Compound & Symmetry & Case & Method & Remark & Result \\
\hline
methylated a-SiO$_{2}$ (SiOCH model) with 2.8 Si-CH$_{3}$ and 1.4 OH per nm² & - & reaction Ru(PhEt)(Et-chd) → Ru(PhEt)* + Et-chd (Ru(PhEt)(Et-chd) = (1-ethyl-1,4-cyclohexadiene)(ethylbenzene)ruthenium) at a full inhibitor layer of (dimethylamino)trimethylsilane (bound by SiMe3(NMe2) + H* → SiC3H9* + C2H7N; 0.7 per nm²), A = 1.45 nm², P = 10 Pa & transition-state theory on ωB97M-V//r²SCAN+rVV10 & not checked against measurements; crowded by its periodic images; no saddle was found; one patch of a glass that a learned potential made; the products lie above the transition state; the slab may have a lower form; with estimated vibrations & log10 of the net rate per site in s⁻¹, ignoring competing reactions (150 °C) -35.5; log10 of the net rate per site in s⁻¹, ignoring competing reactions (250 °C) -28.7; log10 of the net rate per site in s⁻¹, ignoring competing reactions (350 °C) -24.1 \\
rhodium aluminide & Pm$\bar{3}$m & one C atom captured by the Rh monovacancy, C adjacent to 4 Al and 1 Rh, including the cost of creating the vacancy, CH$_{4}$ as C source with H$_{2}$ as by-product, elemental reservoir for the removed Rh & PBEsol on rescaled r²SCAN geometries & not checked against measurements & solution energy (without zero-point energy) 6.29 eV; solution energy (with zero-point energy from r2SCAN) 5.74 eV \\
amorphous In-Ga-Zn oxide (In:Ga:Zn = 2:1:2) & - & O atom (bonded to 2 In and 2 Ga; 2.94 Å from the defect) at an O vacancy holding two H (charge +2; as one H on metal and a hydroxyl; the missing O was bonded to 1 In, 1 Ga and 2 Zn; nearest metals Zn at 1.8 Å, Zn at 2.0 Å, Ga at 2.2 Å, In at 2.9 Å and Zn at 3.3 Å) & r²SCAN & not checked against measurements; a learned potential made the glass; without the cell's charged background, about 0.2 eV higher per unit of positive charge; with the core hole its sign may differ & initial-state O 1s binding-energy shift (relative to its element's mean in the defect-free film) 0.14 eV; initial-state O 1s binding-energy shift (relative to the same atom without the defect) 0.05 eV \\
Si0.5Ge0.5(100)-(2×1), with one H on each dimer atom & - & etch step (*Ge)Ge(OH)3 + H2O(g) + H2O(g) → *GeH + Ge(OH)4(g) + H2O(g) (H2O breaking the last Ge-Ge back bond, with a second H2O as the proton's relay; once the site has reacted with 2 H2O), 1.22 nm² cell & ωB97M-V//r²SCAN+rVV10 & r2SCAN+rVV10 missed its lab check on barriers; a higher saddle may lie on the way; a lower path may exist; one random arrangement of the alloy & activation barrier (from the adsorbed state) 1.97 eV; transition-state energy (relative to the separated reactants) 1.05 eV; reverse barrier (from the adsorbed products) 1.71 eV \\